Simulation summary

Compound & Case & Functional & Remark & Only stable charge state within the gap of amorphous In$_2$O$_3$ [e] \\
\hline
O vacancy with 2 added H atoms near the amorphous HfO$_2$/amorphous In$_2$O$_3$ interface & at a depth of 5.4 Å in amorphous HfO$_2$ from interface 1 & r²SCAN & one site in one model; shallow levels aren't counted; the passivant doesn't stay bonded at the defect; a nearby site is lower; a lower state of another sort isn't counted & 4 \\